DFT results

According to DFT (r2SCAN), Sc2TeS (P63/mmc) (remark: doubtful) has a resistivity at 300 K of 37.9 μΩ cm. According to DFT (r2SCAN), AlTi2 (P63/mmc) has a resistivity at 300 K of 56.2 μΩ cm. According to DFT (r2SCAN), Ta6CN5 (P-6m2) has a resistivity at 300 K of 24.4 μΩ cm. According to DFT (PBEsol), Cu2W2NbTa3 (Pmm2) has a resistivity at 300 K of 30.6 μΩ cm. At the DFT (r2SCAN) level, GaHf2C (R-3m) shows a resistivity at 300 K of 17.7 μΩ cm. At the DFT (PBEsol) level, SrGe3Si (I4mm) shows a resistivity at 300 K of 27.6 μΩ cm. According to DFT (PBEsol), W5NbAl2 (P-4m2) has a resistivity at 300 K of 24.0 μΩ cm. According to DFT (PBEsol), AuTi2B2 (Cmmm) has a resistivity at 300 K of 16.8 μΩ cm. At the DFT (PBEsol) level, PdNiIn2 (P4/mmm) shows a resistivity at 300 K of 10.3 μΩ cm. At the DFT (PBEsol) level, VWCu2 (Cmmm) shows a resistivity at 300 K of 21.8 μΩ cm. According to DFT (PBEsol), Mo2TiNb (Imm2) has a resistivity at 300 K of 12.0 μΩ cm. According to DFT (r2SCAN), Ir2Ru4MoW (Amm2) has a resistivity at 300 K of 15.7 μΩ cm. According to DFT (r2SCAN), ZrRu4Zn2Ge (P4/mmm) has a resistivity at 300 K of 24.2 μΩ cm. At the DFT (PBEsol) level, GaAg2SrGe (I4mm) shows a resistivity at 300 K of 16.3 μΩ cm. According to DFT (PBEsol), Ir2RhAg (Pmm2) has a resistivity at 300 K of 13.1 μΩ cm. At the DFT (r2SCAN) level, CuAuLaCa (F-43m) shows a resistivity at 300 K of 29.7 μΩ cm. At the DFT (PBEsol) level, MAX-phase AlTi2N shows a resistivity at 300 K of 18.0 μΩ cm. Measurements on it find a resistivity of 34.3 μΩ cm (300 K, residual resistivity ratio 2.8). According to DFT (r2SCAN), IST (In3SbTe2) (P-3m1) has a resistivity at 300 K of 17.6 μΩ cm. According to DFT (r2SCAN), Al2Cu4TiHf (P-6m2) has a resistivity at 300 K of 28.1 μΩ cm. According to DFT (r2SCAN), Cu5Ag (P-62m) has a resistivity at 300 K of 2.9 μΩ cm. At the DFT (PBEsol) level, TiNbN2 (Pmc21) shows a resistivity at 300 K of 35.1 μΩ cm. According to DFT (PBEsol), ScY4 (I4/m) has a resistivity at 300 K of 50.9 μΩ cm. At the DFT (PBEsol) level, Cu2Pt3Ba (P6/mmm) shows a resistivity at 300 K of 21.7 μΩ cm. At the DFT (PBEsol) level, SnIn2Rh2 (P-3m1) shows a resistivity at 300 K of 11.4 μΩ cm. At the DFT (PBEsol) level, CaScB4 (P6/mmm) shows a resistivity at 300 K of 17.5 μΩ cm. According to DFT (r2SCAN), Pt3W (P63/mmc) has a resistivity at 300 K of 23.2 μΩ cm. According to DFT (r2SCAN), CoCu2In (P4/mmm) (remark: doubtful: the run may have ended in a false, metastable or unconverged electronic or spin state) has a resistivity at 300 K of 11.9 μΩ cm. According to DFT (PBEsol), MoNbAl6 (Cmmm) has a resistivity at 300 K of 83.1 μΩ cm. At the DFT (PBEsol) level, Al4Nb2Sc (I4/mmm) shows a resistivity at 300 K of 25.1 μΩ cm. According to DFT (PBEsol), ZnPdMgSr (R3m) has a resistivity at 300 K of 14.9 μΩ cm. According to DFT (PBEsol), titanium nitride (TiN) (R3m) (remark: doubtful) has a resistivity at 300 K of 36.6 μΩ cm. Experiment gives TiN (face-centred cubic, Fm-3m) a resistivity of 25 μΩ cm (298 K). At the DFT (r2SCAN) level, TiPtAl2 (P4/mmm) (on the lattice of TiNiAl2) shows a resistivity at 300 K of 15.2 μΩ cm.